Computed values

Sc5Pt2Sb (space group I4/mcm) / DFT-r2SCAN / formation energy from the elements -1.04 eV per atom
Tm2Ir3Al (space group P63/mmc) / DFT-r2SCAN / formation energy from the elements -1.07 eV per atom
Zr4P3Te2 (space group R-3m) / r2SCAN+rVV10 / mass density 5.92 g/cm3 / E_compound − E_competing phases 20 meV atom⁻¹ / atomisation energy per atom 5.79 eV per atom / density of states at the Fermi level 0.41 per eV per atom
Ag2HgSI2 (space group Cmc2_1) / r2SCAN+D4 / net magnetization 0.00 Bohr magnetons per atom
LiSi2N3 (space group Cmc2_1) / DFT-HSE06 / calculated minimum direct energy gap 6.99 eV / mass density 3.02 g/cm3 / E_compound − E_competing phases -106 meV atom⁻¹
antiperovskite Li3OBr (space group Pm-3m) / DFT-HSE06 / calculated minimum direct energy gap 5.88 eV
LaZnPO (space group P6_3mc) / DFT-r2SCAN / formation energy from the elements -2.04 eV per atom
Ca3GeSe4 (space group Pmn2_1) / r2SCAN+rVV10 / smallest splitting between the lowest and next conduction bands near the conduction band minimum 0.00 eV / minimum splitting between the top two valence bands near the VBM 0.17 eV / splitting between the spin-up and spin-down conduction band minima 0.00 eV / depth of the highest opposite-spin valence state below the valence band maximum 0.00 eV / larger of the average electron and hole effective masses 0.51 m₀
H3SI (space group R3m) / the Wannier-Mott model (on r2SCAN's masses and permittivity) / excitonic binding energy E_B from the Mott–Wannier model 0.235 eV / Wannier-Mott exciton radius 7.2 angstrom
KMgHF2 (space group P4mm) / the Bethe-Salpeter equation (on r2SCAN's bands) / exciton singlet–triplet splitting 436.7 meV / lowest singlet exciton binding energy from the Bethe–Salpeter equation 0.782 eV
ZrHg6Zn (space group Fm-3m) / DFT-r2SCAN / mass density 12.95 g/cm3 / E_compound − E_competing phases 145 meV atom⁻¹ / atomisation energy per atom 1.20 eV per atom / density of states at the Fermi level 0.62 per eV per atom
K3RhCl6 (space group P2_1/c) / r2SCAN+rVV10 / formation energy from the elements -1.75 eV per atom
NbMoS4 (space group P-6m2) / r2SCAN, for the best-conducting or the mean polarisation / ħω at interband Im ε = 1 (best-conducting or mean polarization) 0.84 eV / energy ħω_pl of the lowest plasma resonance (highest-conductivity or mean polarisation) 0.67 eV
CaAlSiN3 (space group Cc), wavelength: 1064 / crystal optics for second-harmonic generation (r2SCAN's bands, shifted to HSE06's gap) / birefringence Δn at 1064 nm 0.039 / shortest phase-matching SHG output wavelength 537 nm
HfRhGe (space group P-62m) / DFT-PBEsol / net magnetization 0.00 Bohr magnetons per atom
ScZrCoPt (space group F-43m) / DFT-r2SCAN / formation energy from the elements -0.75 eV per atom
SrLuAu4 (space group P4/mmm) / anisotropic Eliashberg theory in PBEsol / superconducting transition temperature from anisotropic Eliashberg theory 0.0 K
Tl2SiF6 (space group P-3m1) / r2SCAN+rVV10 / shear modulus G 12.2 GPa / Young's modulus (Y) 33.1 GPa
Lu2CdS4 (space group Fd-3m) / r2SCAN+rVV10 / lowest optical phonon frequency at Γ 50 1/cm / maximum vibrational wavenumber 355 1/cm
BaMn2P2 (space group I4/mmm) / DFT-r2SCAN / net magnetization 0.00 Bohr magnetons per atom
ThRhP (space group I4_1md) / DFT-r2SCAN / mass density 10.20 g/cm3 / E_compound − E_competing phases -32 meV atom⁻¹ / atomisation energy per atom 6.36 eV per atom / density of states at the Fermi level 0.55 per eV per atom
Ra2BaF6 (space group P-3m1) / DFT-r2SCAN / cell volume per atom 21.1 Å³ per atom
Ti(SeO3)2 (space group Pa-3) / DFT-HSE06 / calculated minimum direct energy gap 4.28 eV / mass density 3.68 g/cm3 / E_compound − E_competing phases -73 meV atom⁻¹
RbPbF3 (space group R3c) / DFT-r2SCAN / cell volume per atom 20.5 Å³ per atom
NaIn(CO3)2 (space group P2/c) / DFT-HSE06 / formation energy from the elements -1.61 eV per atom
SrZn2O3 (space group Cmc2_1) / DFT-r2SCAN (remark: without LO-TO splitting) / top zone-centre optical mode 571 1/cm
CAs2O5 (space group P2_13) / DFT-HSE06 / calculated VBM–CBM gap 5.57 eV
LiLu2Pd3 (space group P4/mmm) / DFT-PBEsol / formation energy from the elements -0.78 eV per atom
Rb2AgPdCl5 (space group I4mm) / a calculation of effective masses (r2SCAN on HSE06's structure, without spin-orbit coupling) / lowest hole effective mass in any crystal direction 0.63 m₀ / m_h* along the heaviest direction 2.33 m₀ / separation ΔE between the top valence band and the next lower band at the hole band edge 0.89 eV / smallest splitting between the lowest and next conduction bands near the conduction band minimum 3.25 eV / minimum splitting between the top two valence bands near the VBM 0.79 eV / highest conduction- or valence-band effective mass m* in any direction with the r2SCAN functional 5.44 m₀
CsRbBr6 (space group I422) / DFT-HSE06 / calculated minimum direct energy gap 3.11 eV
BaLaFeO4 (space group I4mm) / DFT-HSE06 / calculated minimum direct energy gap 3.53 eV
KSrAs (space group Pnma) / r2SCAN+rVV10 / cell volume per atom 33.4 Å³ per atom